ordered In0.8Al0.2N(100) surface (space group #119), film 6.9 angstroms in thickness by DFT-r2SCAN (remark: doubtful: the cells may differ in a second way, such as a distortion that only some of them made, so their differences needn't come from the stated change) => surface energy per unit area 1.63 J/m2
GaNbO4 (space group Pnc2), (110) surface, 8.5 Å film by DFT-HSE06 => surface energy per unit area 1.12 J/m2
Ca2RhAgN (space group P4/mmm) by DFT-r2SCAN => density of states within about 0.4 eV of the Fermi energy 0.366 states/eV per atom, shear modulus (VRH average) 42.90 GPa, modulus of elasticity (Hill average) 109.5 GPa, elastic tensor component C11 126.0 GPa, elastic tensor component C12 23.69 GPa, elastic tensor component C13 48.69 GPa
Pt3Au2Cu4(100) surface (space group #12), film 8.0 angstroms in thickness by DFT-HSE06 => computed band gap 0.00 eV